formula	space group	functional	remark	volume [A^3/atom]
ZrAuCuSn	F-43m	HSE06 hybrid DFT	-	18.4
Y3Ru2Ni	P4/mmm	DFT (PBEsol)	-	18.8
Be1 Cd1 Hg1 S3	Imm2	SevenNet-0 (machine-learned potential)	-	22.0
C4 Hf2 Mo1 Si1	P3m1	r2SCAN meta-GGA	-	13.6
Be1 Cd1 Se2	I4̄2d	PET-OMAD-S (machine-learned potential)	-	21.7
As1 Ga1 P4 Sb4	Imm2	r2SCAN meta-GGA	-	26.6
Mn2 Pb2 S3 Te1	Pm	r2SCAN meta-GGA	not the ground state	28.7
Cs1 Li2 Sb1	R3̄m	DFT (PBEsol)	-	31.1